Computed values

According to HSE06, Al3 N5 Zn1 Zr1 (R3m, rhombohedral) has a calculated lowest direct bandgap of 3.65 eV. At the r2SCAN level, chromium(II) telluride (F-43m, cubic) shows a largest site-resolved magnetic moment of 3.74 μB, a net magnetization of 0.77 T, an absolute DOS spin polarization at EF of 100 % and a lowest energy among non-FM spin configurations, referenced to FM of 206 meV per magnetic atom. As measured, CrTe (NiAs type, P63/mmc) has an ordered moment of 2.45 μB (for Cr). As measured, CrTe (P63/mmc) has a saturation magnetisation of 0.302 T (298 K). At the r²SCANh level, KV2O4 (Pmmn) shows a calculated lowest direct bandgap of 1.11 eV and a mass density of 3.62 g cm⁻³. According to PBE, LiCaAlF6 (P-31c) has an E_form of -3.57 eV atom⁻¹. According to r²SCAN+rVV10, I6 Li1 Rh1 Ru1 (P312, trigonal) (no spin) has a mean atomic volume of 29.8 A^3/atom. At the r²SCAN+rVV10 level, nickel(II) selenate (Cmcm, orthorhombic) shows a net spin moment of 0.00 μ_B/atom. According to r²SCANh, Mg4 N2 Se1 (R-3m, rhombohedral) has a calculated lowest direct bandgap of 1.84 eV and a mass density of 3.54 g cm⁻³. According to PBEsol, Ba2 Ca1 Mo1 O6 (I4/m, tetragonal) has a mass density of 5.82 g cm⁻³. At the vdW-DF3-opt2 level, RbInO (C2/m) shows a mean atomic volume of 24.6 A^3/atom. At the r2SCAN level, Be2 O5 Sr3 (P2₁/c, monoclinic) shows an ε∞ (r2SCAN) of 3.18. According to HSE06, K3AuO2 (Ibam) has a calculated lowest direct bandgap of 3.62 eV. At the r2SCAN level, Cl6 Cs1 Sr2 Tl1 (I4/mmm, tetragonal) shows a ΔE vs. competing phases of 96 meV per atom. At the r²SCAN+rVV10 level, Ba1 Br4 Pb1 (Pmc2₁, orthorhombic) shows an E_form of -1.80 eV atom⁻¹. According to r²SCAN+D4, As2 I3 S3 Sb1 (P2₁, monoclinic) has a net spin moment of 0.00 μ_B/atom. At the PBE level, H1 I1 Na2 O1 (C2/c, monoclinic) shows a shear modulus G of 3.7 GPa and a tensile modulus of 10 GPa. At the r2SCAN level, PTeO4F (Cc) shows a mass density of 3.86 g cm⁻³, a ΔE vs. competing phases of -28 meV per atom and a crystal binding energy relative to isolated atoms of 4.48 eV atom⁻¹.